compound & space group & theory & remark & result & experiment \\
\hline
Na₂MgPuTe₄ & #10 & hybrid DFT (HSE06) & - & calculated E$_{g}$ 0.25 eV & - \\
Sr3DyRhO6 & R-3c & DFT (r2SCAN) & - & bulk-to-shear modulus ratio 1.81; longitudinal speed of sound 5.58 km s⁻¹; v$_{t}$ 3.15 km s⁻¹; v$_{m}$ 3.50 km s⁻¹; Debye temperature (Θ$_{D}$) 430 K; glass limit of κ$_{lat}$ 1.1 W/m-K & - \\
polydymite (trinickel tetrasulfide) & - & DFT (r2SCAN) & metallic, and in good metals electrons carry most of the heat & bulk-to-shear modulus ratio 1.98; longitudinal speed of sound 5.93 km s⁻¹; v$_{t}$ 3.26 km s⁻¹; v$_{m}$ 3.63 km s⁻¹; Debye temperature (Θ$_{D}$) 439 K; glass limit of κ$_{lat}$ 1.1 W/m-K & - \\
tetragonal BaMg$_{2}$Si$_{2}$ & I4/mmm & DFT (r2SCAN) & metallic, and in good metals electrons carry most of the heat & Wiedemann–Franz estimate of κ$_{e}$ at T = 300 K 11 W/m-K; bulk-to-shear modulus ratio 1.18; longitudinal speed of sound 5.80 km s⁻¹; v$_{t}$ 3.66 km s⁻¹; v$_{m}$ 4.03 km s⁻¹; Debye temperature (Θ$_{D}$) 417 K; glass limit of κ$_{lat}$ 0.88 W/m-K & - \\
monoclinic C$_{10}$H$_{8}$Cl$_{2}$N$_{2}$S$_{2}$Sn & C2/c & r2SCAN+SOC & - & valence-band spin splitting 0.00 meV; k-linear spin-splitting coefficient of the valence band 0.00 eV Å; conduction band spin-splitting energy 0.00 meV; conduction-band spin-splitting coefficient α 0.00 eV Å & - \\
monoclinic calcium magnesium tungstate & C2/m & r2SCAN shifted to the HSE06 gap & - & zero-frequency electronic refractive index 2.05; high-frequency dielectric constant 4.19; refractive index n (λ = 589 nm) 2.10; birefringence in the long-wavelength limit 0.018; Δn at 589 nm 0.020; Abbe coefficient 26 & - \\
monoclinic C$_{4}$H$_{6}$N$_{6}$O & Cc & r2SCAN+SOC & - & valence-band spin splitting 0.00 meV; conduction band spin-splitting energy 0.00 meV & - \\
2H-gallium(III) antimonide & - & r2SCAN+rVV10 & - & ΔH$_{f}$ -0.20 eV/atom & GaSb (F-43m): formation enthalpy = -41.8 kJ/mol (298 K) \\
monoclinic Sr$_{2}$AsH & P2$_{1}$/c & r2SCAN+rVV10 shifted to the HSE06 gap & - & zero-frequency electronic refractive index 2.49; high-frequency dielectric constant 6.21; refractive index n (λ = 589 nm) 2.86; birefringence in the long-wavelength limit 0.032; Δn at 589 nm 0.101; direct optical absorption onset E$_{onset}$ at 1 μm⁻¹ 2.35 eV & - \\
CsZnGaBr4 & P21/m & r2SCAN+rVV10 & - & ⟨V$_{Bader}$⟩(Cs) 38.4 Å³; ⟨V$_{Bader}$⟩(Zn) 13.1 Å³; ⟨V$_{Bader}$⟩(Ga) 25.4 Å³; ⟨V$_{Bader}$⟩(Br) 37.6 Å³ & - \\
triclinic La$_{6}$CrSn$_{2}$S$_{14}$ & P1 & DFT (r2SCAN) & - & ⟨q$_{Bader}$⟩(La) 1.95 e; ⟨q$_{Bader}$⟩(Cr) 1.19 e; ⟨q$_{Bader}$⟩(Sn) 1.60 e; ⟨q$_{Bader}$⟩(S) -1.15 e & - \\
orthorhombic BaY$_{3}$Ru & Pmma & DFT (r2SCAN) & - & ⟨V$_{Bader}$⟩(Ba) 37.4 Å³; ⟨V$_{Bader}$⟩(Y) 31.1 Å³; ⟨V$_{Bader}$⟩(Ru) 38.3 Å³ & - \\